## HfPtSi [Pnma]
PBEsol results
polycrystalline shear modulus in the Voigt-Reuss-Hill approximation: 111.5 GPa
Hill Young's modulus EH: 284.0 GPa
Poisson's ratio (Hill): 0.274
polycrystalline P-wave velocity: 5.038 km/s
polycrystalline transverse sound velocity: 2.810 km/s
Debye temperature derived from elastic moduli: 371.6 K

## Si2WZr3 [Fmm2]
PET-OMAD-S (machine-learned potential) results
polycrystalline shear modulus in the Voigt-Reuss-Hill approximation: 86.14 GPa
Hill Young's modulus EH: 215.8 GPa
Poisson's ratio (Hill): 0.253
polycrystalline P-wave velocity: 5.646 km/s
polycrystalline transverse sound velocity: 3.248 km/s
Debye temperature derived from elastic moduli: 414.3 K

## Hf2PdPt5 [I4/mmm]
PET-OMAD-S (machine-learned potential) results
polycrystalline shear modulus in the Voigt-Reuss-Hill approximation: 108.8 GPa
Hill Young's modulus EH: 280.4 GPa
maximum phonon frequency at Γ (simulation cell): 185.4 1/cm
alloy formation enthalpy from the Pm-3m parent compounds HfPd3 and HfPt3: -12.76 meV/atom
Poisson's ratio (Hill): 0.288
polycrystalline P-wave velocity: 4.391 km/s

## W2Ru3Al3 [P-6m2]
PBEsol results
polycrystalline shear modulus in the Voigt-Reuss-Hill approximation: 72.44 GPa
Hill Young's modulus EH: 196.9 GPa
C11: 335.8 GPa
C12: 164.9 GPa
C13: 170.0 GPa
C33: 423.6 GPa

## N3Ta2Ti [P-62c]
PET-OMat-S (machine-learned potential) results
polycrystalline shear modulus in the Voigt-Reuss-Hill approximation: 162.4 GPa
Hill Young's modulus EH: 406.3 GPa
C11: 466.5 GPa
C12: 186.5 GPa
C13: 140.9 GPa
C33: 581.3 GPa

## IrPtW2 [P4/mmm]
PET-OMAD-S (machine-learned potential) results
polycrystalline shear modulus in the Voigt-Reuss-Hill approximation: 180.1 GPa
Hill Young's modulus EH: 456.4 GPa
C11: 477.6 GPa
C12: 287.6 GPa
C13: 204.4 GPa
C33: 590.4 GPa

## SnTeTl2 [I-42d]
PBEsol results
polycrystalline shear modulus in the Voigt-Reuss-Hill approximation: 10.64 GPa
Hill Young's modulus EH: 28.48 GPa
C11: 37.02 GPa
C12: 25.40 GPa
C13: 24.93 GPa
C33: 39.70 GPa

## RbAgInF6 [C2]
PET-MAD-S 1.6 (machine-learned potential) results
polycrystalline shear modulus in the Voigt-Reuss-Hill approximation: 7.87 GPa
Hill Young's modulus EH: 21.47 GPa
Poisson's ratio (Hill): 0.363
polycrystalline P-wave velocity: 3.024 km/s
polycrystalline transverse sound velocity: 1.402 km/s
Debye temperature derived from elastic moduli: 174.8 K

## LaSc2Zn [P4/mmm]
SevenNet-l3i5 (machine-learned potential) results
polycrystalline shear modulus in the Voigt-Reuss-Hill approximation: 19.44 GPa
Hill Young's modulus EH: 51.13 GPa
C11: 69.86 GPa
C12: 27.11 GPa
C13: 37.71 GPa
C33: 71.95 GPa

## LaCoH6 [R-3m]
PBEsol results
polycrystalline shear modulus in the Voigt-Reuss-Hill approximation: 51.29 GPa
Hill Young's modulus EH: 126.0 GPa
C11: 165.1 GPa
C12: 42.16 GPa
C13: 42.14 GPa

## AuCuLaMg [R3m]
PET-MAD-S 1.6 (machine-learned potential) results
polycrystalline shear modulus in the Voigt-Reuss-Hill approximation: 21.76 GPa
Hill Young's modulus EH: 58.90 GPa
C11: 101.8 GPa
C12: 55.18 GPa
C13: 51.45 GPa
C33: 85.41 GPa

## AgAu2In2Pd3 [C222]
SevenNet-l3i5 (machine-learned potential) results
polycrystalline shear modulus in the Voigt-Reuss-Hill approximation: 20.35 GPa
Hill Young's modulus EH: 57.83 GPa
Poisson's ratio (Hill): 0.421
polycrystalline P-wave velocity: 3.473 km/s
polycrystalline transverse sound velocity: 1.286 km/s
Debye temperature derived from elastic moduli: 166.7 K

## ScAgCuIn [F-43m]
PET-MAD-S 1.6 (machine-learned potential) results
polycrystalline shear modulus in the Voigt-Reuss-Hill approximation: 32.40 GPa
Hill Young's modulus EH: 86.09 GPa
C11: 101.3 GPa
C12: 74.86 GPa
C44: 58.09 GPa
Poisson's ratio (Hill): 0.329

## Al2PAs [P21/m]
PBEsol results
polycrystalline shear modulus in the Voigt-Reuss-Hill approximation: 38.16 GPa
Hill Young's modulus EH: 97.01 GPa
Poisson's ratio (Hill): 0.271
empirically estimated Vickers hardness: 5.761 GPa
polycrystalline P-wave velocity: 6.400 km/s

## MoNi3 [Pmmm]
PET-OMat-S (machine-learned potential) results
polycrystalline shear modulus in the Voigt-Reuss-Hill approximation: 93.94 GPa
Hill Young's modulus EH: 245.8 GPa
Poisson's ratio (Hill): 0.308
polycrystalline P-wave velocity: 5.980 km/s
polycrystalline transverse sound velocity: 3.149 km/s
Debye temperature derived from elastic moduli: 458.9 K

## LiAgGa2Se4 [I-42m]
PBEsol results
polycrystalline shear modulus in the Voigt-Reuss-Hill approximation: 18.24 GPa
Hill Young's modulus EH: 48.68 GPa
C11: 64.24 GPa
C12: 46.08 GPa
C13: 38.29 GPa

## Ga2AlB2N5 [Cm]
PBEsol results
polycrystalline shear modulus in the Voigt-Reuss-Hill approximation: 140.3 GPa
Hill Young's modulus EH: 350.4 GPa
Poisson's ratio (Hill): 0.249
empirically estimated Vickers hardness: 21.18 GPa
polycrystalline P-wave velocity: 9.277 km/s

## LiMg2Ni [P4/mmm]
PET-OMat-S (machine-learned potential) results
polycrystalline shear modulus in the Voigt-Reuss-Hill approximation: 27.37 GPa
Hill Young's modulus EH: 70.29 GPa
C11: 106.6 GPa
C12: 13.61 GPa
C13: 44.71 GPa
C33: 70.04 GPa

## GaP [Cmc2_1]
PET-OMAD-S (machine-learned potential) results
polycrystalline shear modulus in the Voigt-Reuss-Hill approximation: 44.38 GPa
Hill Young's modulus EH: 111.7 GPa
maximum phonon frequency at Γ (simulation cell): 355.6 1/cm
Poisson's ratio (Hill): 0.259
polycrystalline P-wave velocity: 5.726 km/s
polycrystalline transverse sound velocity: 3.267 km/s
measured: GaP (F-43m): shear modulus = 56.5 GPa, Young's modulus = 140 GPa, Poisson's ratio = 0.31 (single crystal), longitudinal speed of sound = 6.32 km/s (298 K), transverse speed of sound = 3.75 km/s

## Zn2SeTe [P3m1]
Stillinger-Weber (force field) results
polycrystalline shear modulus in the Voigt-Reuss-Hill approximation: 29.33 GPa
Hill Young's modulus EH: 77.53 GPa
C11: 131.4 GPa
C12: 62.17 GPa
C13: 44.44 GPa
C33: 98.53 GPa

## Cu2GeSr [R-3m]
MACE-MPA-0 (machine-learned potential) results
polycrystalline shear modulus in the Voigt-Reuss-Hill approximation: 26.27 GPa
Hill Young's modulus EH: 65.94 GPa
C11: 132.6 GPa
C12: 44.39 GPa
C13: 8.01 GPa
C33: 61.22 GPa

## TaNb2 [Cmmm]
PET-MAD-S 1.6 (machine-learned potential) results
polycrystalline shear modulus in the Voigt-Reuss-Hill approximation: 21.89 GPa
Hill Young's modulus EH: 61.77 GPa
Poisson's ratio (Hill): 0.411
polycrystalline P-wave velocity: 3.608 km/s
polycrystalline transverse sound velocity: 1.402 km/s
Debye temperature derived from elastic moduli: 179.8 K

## KNaTe [P-62m]
SevenNet-l3i5 (machine-learned potential) results
polycrystalline shear modulus in the Voigt-Reuss-Hill approximation: 10.09 GPa
Hill Young's modulus EH: 25.76 GPa
C11: 32.81 GPa
C12: 11.99 GPa
C13: 13.54 GPa
C33: 29.26 GPa

## LuN2OTa [Pmc2_1]
MACE-MPA-0 (machine-learned potential) results
polycrystalline shear modulus in the Voigt-Reuss-Hill approximation: 74.91 GPa
Hill Young's modulus EH: 193.9 GPa
Poisson's ratio (Hill): 0.294
polycrystalline P-wave velocity: 4.983 km/s
polycrystalline transverse sound velocity: 2.690 km/s
Debye temperature derived from elastic moduli: 381.9 K

## As2CuIn3S2 [P-4m2]
PBEsol results
polycrystalline shear modulus in the Voigt-Reuss-Hill approximation: 24.89 GPa
Hill Young's modulus EH: 66.06 GPa
C11: 109.0 GPa
C12: 32.95 GPa
C13: 52.75 GPa
C33: 79.94 GPa

## Hf2O8SiSn [Cmmm]
PET-OMAD-S (machine-learned potential) results
polycrystalline shear modulus in the Voigt-Reuss-Hill approximation: 110.4 GPa
Hill Young's modulus EH: 284.2 GPa
Poisson's ratio (Hill): 0.287
polycrystalline P-wave velocity: 6.860 km/s
polycrystalline transverse sound velocity: 3.748 km/s
Debye temperature derived from elastic moduli: 557.5 K

## BGa5InP7 [R3m]
PET-OMAD-S (machine-learned potential) results
polycrystalline shear modulus in the Voigt-Reuss-Hill approximation: 44.10 GPa
Hill Young's modulus EH: 112.0 GPa
C11: 139.2 GPa
C12: 53.10 GPa
C13: 41.85 GPa
C33: 178.9 GPa

## Nb2Sb3Ta [I4_1md]
PBEsol results
polycrystalline shear modulus in the Voigt-Reuss-Hill approximation: 65.79 GPa
Hill Young's modulus EH: 171.0 GPa
C11: 214.9 GPa
C12: 146.6 GPa
C13: 101.5 GPa
C33: 173.7 GPa

## CsLiNaS4Ta [I-4]
Hartree-Fock results
polycrystalline shear modulus in the Voigt-Reuss-Hill approximation: 9.21 GPa
Hill Young's modulus EH: 23.97 GPa
maximum phonon frequency at Γ (simulation cell): 459.1 1/cm
alloy formation enthalpy from the I-42m parent compounds CsNa2TaS4 and CsLi2TaS4: -7.697 meV/atom
Poisson's ratio (Hill): 0.301
polycrystalline P-wave velocity: 3.204 km/s

## In7P3As4 [R3m]
PBEsol results
polycrystalline shear modulus in the Voigt-Reuss-Hill approximation: 28.54 GPa
Hill Young's modulus EH: 73.88 GPa
C11: 104.0 GPa
C12: 41.18 GPa
C13: 34.32 GPa
C33: 111.3 GPa

## Ba3Bi4O9 [R32]
MACE-MPA-0 (machine-learned potential) results
polycrystalline shear modulus in the Voigt-Reuss-Hill approximation: 17.29 GPa
Hill Young's modulus EH: 43.22 GPa
Poisson's ratio (Hill): 0.250
polycrystalline P-wave velocity: 2.769 km/s
polycrystalline transverse sound velocity: 1.599 km/s
Debye temperature derived from elastic moduli: 190.5 K

## C2O6SrZn [R-3]
MACE-MPA-0 (machine-learned potential) results
polycrystalline shear modulus in the Voigt-Reuss-Hill approximation: 28.56 GPa
Hill Young's modulus EH: 76.86 GPa
C11: 155.4 GPa
C12: 75.86 GPa
C13: 54.83 GPa
C33: 95.92 GPa